Calculated properties

gold (R-3m) by DFT (PBEsol) → electronic DOS in a window of about ±0.2 eV centered on the Fermi energy 0.291 states/eV per atom, mean Fermi velocity ⟨v_F⟩ 12.67 10⁵ m/s, isotropically averaged Drude plasma energy 8.679 eV, intraband plasma frequency ω_p (E ∥ ab) 8.708 eV, ħω_p,c 8.621 eV, (ρλ)_avg over directions 8.509 10⁻¹⁶ Ω m² [lab value: Au (Fm-3m): plasma energy = 8.6 eV (Drude model), plasma energy = 9.1 eV (Drude model parameter), plasma energy = 9 eV]